Q: What does r2SCAN+rVV10 give for Y₆Bi₃SbTe₂ (C2/m)?
A: The Y 4d orbital occupancy per atom is 2.0, the Bi 6s orbital occupancy per atom is 1.6, the centre of gravity of the occupied Bi 6s states with respect to the Fermi energy is -11.43 eV, the Bi 6p orbital occupancy per atom is 3.9, the centre of gravity of the occupied Bi 6p states with respect to the Fermi energy is -2.84 eV and the Sb 5s orbital occupancy per atom is 1.5.

Task: estimate the r2SCAN+rVV10 result for NpCl₂F₅ (P1̄).
Answer: a-axis hole effective mass 0.33 m_0 and effective mass of holes at 14° to the ac-plane normal 5.1 m_0

Task: estimate the DFT-r2SCAN result for LiBC (P6₃/mmc).
Answer: B 2p orbital occupancy per atom 2.4, C 2p orbital occupancy per atom 3.6 and occupied C 2p band center relative to the valence band maximum -3.96 eV

Q: What does DFT-r2SCAN give for intermetallic Co₂TiGa (P4/mmm)?
A: The Vzz at the Co nucleus is -3.64 ×10²¹ V/m², the asymmetry parameter η of the Co EFG tensor is 0.18, the unsigned quadrupole coupling constant (QCC) of Co is 37.0 MHz, the highest ν_NQR(Co) is 7.90 MHz, the Vzz at the Ti nucleus is -0.80 ×10²¹ V/m² and the asymmetry parameter η of the Ti EFG tensor is 0.00.

Q: What does DFT-r2SCAN give for intermetallic Sr₃Zn₃Ga₈ (C2/m)?
A: The R(450 nm) is 60 %, the R(550 nm) is 64 %, the R(633 nm) is 67 % and the R(650 nm) is 67 %.

Q: What does r2SCAN+U shifted to the HSE06 gap give for francium lithium molybdenum fluoride (Fr₂LiMoF₆) (Fm3̄m)?
A: The refractive index in the long-wavelength limit is 1.65, the electronic dielectric constant is 2.73, the index of refraction n for 589 nm light is 1.67, the Abbe number Vd is 63, the direct absorption onset at α = 1 μm⁻¹ is 7.43 eV and the calculated blueshift of the absorption onset from the bandgap is 2.92 eV.

Task: estimate the DFT-r2SCAN result for Zr₃CN₂ (P3̄m1).
Answer: bulk modulus B 250 GPa

Task: estimate the r2SCAN+U+rVV10 result for FeOF₃ (P1̄).
Answer: ΔE_hull 64 meV atom⁻¹ and calculated density 2.85 g/cm^3

Q: What does DFT-r2SCAN give for intermetallic NdAg₂In (Fm3̄m)?
A: The unscreened Drude plasma frequency ħω_p is 4.47 eV, the energy of the lowest plasmon mode is 11.64 eV, the opaque-surface solar absorptance α_sol is 45 %, the T_vis of a 10 nm film is 25 % and the mean imaginary dielectric constant ε₂ due to interband transitions at wavelengths of 800 to 2500 nm is 23.

Q: What does DFT-r2SCAN give for barium nickel boride (BaNi₁₂B₆) (R3̄m)?
A: The resistivity–mean free path product along the worst axis is 18.2 ×10⁻¹⁶ Ω m².

Q: What does DFT-r2SCAN give for intermetallic TiNbVZn (P4mm)?
A: The Ti 3d orbital occupancy per atom is 3.0, the centre of gravity of the occupied Ti 3d states with respect to the Fermi energy is -1.31 eV, the Nb 4d orbital occupancy per atom is 4.6, the centre of gravity of the occupied Nb 4d states with respect to the Fermi energy is -1.84 eV, the V 3d orbital occupancy per atom is 4.0 and the centre of gravity of the occupied V 3d states with respect to the Fermi energy is -1.34 eV.

Q: What does DFT-r2SCAN give for intermetallic Y₃Sc₂Cu₃ (Immm)?
A: The average Bader volume of Y is 17.8 Å3, the average Bader volume of Sc is 17.7 Å3 and the average Bader volume of Cu is 27.0 Å3.

Q: What does r2SCAN+rVV10 give for C₁₃H₁₂N₄O₂ (P2₁/m)?
A: The ΔE_hull is 278 meV atom⁻¹, the atomisation energy per atom is 5.02 eV per atom and the calculated density is 1.47 g/cm^3.

Q: What does DFT-r2SCAN give for Hf2AlGe (P21/m)?
A: The lightness (L*) is 75, the a* is -1, the colour coordinate b* is 2 and the chroma C* is 2.

Q: What does DFT-HSE06 give for Na₂Ge₂Se₅ (Pna2₁)?
A: The calculated smallest direct gap is 2.43 eV and the calculated band gap with SOC is 2.41 eV.

Task: estimate the DFT-r2SCAN result for intermetallic La₂AgAu (Pmc2₁).
Answer: calculated VBM–CBM gap 0.00 eV